Formula, Space group, System, Method, Hole mass (harmonic mean over directions) [m_e]
rhombohedral ScAgF4, "R-3m, no. 166", at the lattice parameters of NaScF4, DFT-r2SCAN, 3.180